## NH2/H-terminated AlN(10-10) (one NH2 on each surface Al, one H on each surface N), band of the bend of NH bonded to three Al (the higher in wavenumber of 2 such; one mode per cell) at the reacting site before the step N-H* + Hf(NEtMe)4 → N-Hf(NEtMe)3* + HNEtMe, 0.9 nm² cell
rev-vdW-DF2 results
remark: not checked against measurements
per-cell infrared absorption intensity for light polarized normal to the surface: 0.0 km/mol

## GaCl3 adsorbed on the clean Cu(111) surface, coverage 1.14 per nm², reacted: split into GaCl (on Cu) and 2 × Cl (on Cu), 2 Ga-Cl bonds opened
rev-vdW-DF2 results
remark: the same calculation in r2SCAN+rVV10 missed its lab check; counts from the monomer, though the vapour can be largely dimers
ΔE_ads, reactive, from the gas phase (exothermic < 0): -2.14 eV

## Cu2O(100) surface bearing 5.6 bridging OH groups per nm², representing the native oxide of copper, reaction O-H* + WCl5 → O-WCl4* + HCl, 1.43 nm² cell
r2SCAN+rVV10 results
product-state length of the newly formed W–O bond: 1.79 angstrom

## low-density non-crystalline InGaZnO4 (mass density 4.75 g/cm³), O atom (of a hydroxyl; neighbours Ga at 1.92 Å (which has 4 O), In at 2.15 Å (5 O); H at 0.973 Å; 0.97 Å from the defect) at interstitial H (charge +1; as a hydroxyl; nearest metals Ga at 2.6 Å, In at 2.8 Å, Ga at 2.9 Å, Zn at 3.0 Å and Zn at 3.4 Å)
r²SCAN results
remark: not checked against measurements; a learned potential made the glass; without the cell's charged background, about 0.2 eV higher per unit of positive charge; with the core hole its sign may differ
O 1s XPS binding energy shift (initial-state approximation) referenced to the mean of all O sites in the defect-free film: 1.26 eV
initial-state chemical shift of the O 1s XPS binding energy from the same atom's defect-free value: 1.73 eV

## the reaction CHOH* → CH* + OH* on Mo(111)
rev-vdW-DF2 results
length of the breaking C-O bond in the transition state: 1.86 angstrom
TS imaginary mode frequency with a frozen slab (absolute value): 387 cm⁻¹
net adsorbate charge at the transition state from Bader analysis: -1.01 e
zero-point energy correction to the forward activation energy: -0.06 eV

## bare TiN(100) surface, reaction [CH3O]* + Ru(tmm)(CO)3 → [CH3O]Ru(tmm)(CO)2* + CO (Ru(tmm)(CO)3 = tricarbonyl(trimethylenemethane)ruthenium) at a full inhibitor layer of trimethoxy(propyl)silane (bound by Si(nPr)(OMe)3 → SiC5H13O2* + CH3O*; 1.7 per nm²), 1.78 nm² cell, gas at 10 Pa
transition-state theory on optB88-vdW//r2SCAN+rVV10 results
remark: not checked against measurements; from a constrained structure, not a true saddle; its electronic state is in doubt; the constraint may raise the top; with estimated vibrations
Arrhenius activation energy at 250 °C, relative to the adsorbed state: 2.33 eV
common logarithm of the forward reaction rate coefficient (per second, from the adsorbed state) at 250 °C: -9.2

## gas-phase formation of Rh(C2H5)Cl2 and Al(C2H5)2Cl from RhCl3 and Al(C2H5)3 via ligand exchange
PBE0-D3(BJ)//ωB97X-D3(BJ) results
remark: not checked against measurements; a ground state's spin is unsure
singlet TS enthalpy at 298 K with respect to the isolated reactants (step 2 of 2): -245.1 kJ mol⁻¹

## clean W(110), Mo(CO)6 adsorbed on a full inhibitor layer of acetic acid (bound by AcOH → C2H3O2* + ½ H2; 7.4 per nm²), 1.48 nm² cell
transition-state theory on optB88-vdW//r2SCAN+rVV10 results
remark: not checked against measurements; with estimated vibrations
log10 of the rate constant for non-dissociative desorption in s⁻¹ at 150 °C: 12.1
log10 of the rate constant for non-dissociative desorption in s⁻¹ at 250 °C: 12.9

## monoclinic HfO2 (P21/c), C on O's site next to Si on Hf's site, charge -2, on the O site with 4 Hf at 2.14 to 2.25 Å
r²SCAN results
QTAIM charge of a single Hf atom 3.8 Å away from the defect centre: 2.63 e
average Bader charge of 2 Hf atoms 3.9 Å from the defect center: 2.65 e

## transformation of H2O plus SiCl(OH)2(NHSiH3) into SiH3(NH2) plus SiCl(OH)3 under aqueous conditions, undissociated molecules at 1 mol/L in pure water, no explicit solvent
DLPNO-CCSD(T)/CBS//B3LYP-D4 plus ωB97M-V/SMD solvation results
remark: checked against only a few measurements
G(products) − G(reactants) at 25 °C: -32.8 kJ mol⁻¹

## gaseous Cu(acac)(OH2), acac: acetylacetonato
PBE0-D3(BJ) results
min. d(Cu-O) (central atom–ligand): 1.844 angstrom
longest Cu–O coordination distance at the Cu center: 2.140 angstrom
intrinsic atomic orbital partial charge on the central copper: 0.67 e
net Bader charge on the Cu center: 0.68 e

## an N vacancy near the interface of Al2O3 on Al0.25Ga0.75N(0001), 1.5 Å into the Al0.25Ga0.75N from interface 1, the Ga face, (0001), of Al0.25Ga0.75N against Al2O3, at a site bonded to 1 Al + 3 Ga, Fermi level at the VBM of Al0.25Ga0.75N, against N2 molecules
r²SCAN results
remark: one site in one model; the defect moves or rebonds away from this site; not checked against measurements
E_f (q = +1): 1.05 eV